Computed values

PBE gives CuAu-ordered AlAs2Ga (P-4m2) a mass density of 4.325 g/cm^3, a ⟨d_NN⟩ of 2.484 angstrom, a lattice parameter a of 4.062 angstrom, a c lattice constant of 5.736 angstrom and an avg. NN distance at the As site (4 neighbors) of 2.486 angstrom.

EAM (force field) predicts that CoFe2Pd (P4/mmm) ((001) in-plane biaxial strain of -3%) (remark: without LO-TO splitting) has an ω_max(Γ) of 291 cm^-1.

RPBE gives an atomically thin sheet of Br2NiO2Ti (remark: doubtful: it includes the strain energy of another functional's geometry) an E_form of -1.4 eV/atom.

PET-OMat-S (machine-learned potential) predicts that GaHgTe2 (R-3m) has an isotropic shear modulus μ (Hill approximation) of 12.23 GPa, a VRH Young's modulus of 33.63 GPa, an elastic stiffness c11 of 64.21 GPa, an elastic stiffness c12 of 35.33 GPa, an elastic stiffness c13 of 32.42 GPa and an elastic stiffness c33 of 74.76 GPa.

PBE gives CdAs (P63/mmc) an E_form of 0.2 eV/atom.

HSE06 predicts that CaO8Sc2Si2 (P-3c1) (-2.4% equibiaxial strain in (0001), other strain components zero) has a calculated electronic band gap of 6.5 eV.

PET-OMat-S (machine-learned potential) predicts that fcc elemental iron (Fm-3m) (remark: not the ground state) has a bulk modulus B_0 of 106 GPa. Experimentally, it has a bulk modulus of 127 GPa (fcc, zero-pressure term of linear pressure fit, synchrotron X-ray diffraction).

r2SCAN+rVV10 predicts that KLaSn2O6 (P4/mmm) has a calculated minimum vertical band gap of 2.956 eV.